{"formula": "Ca3Pt2Ge4", "sg": "C2/m", "xc": "DFT (r2SCAN)", "volume [Å³/atom]": 21.1}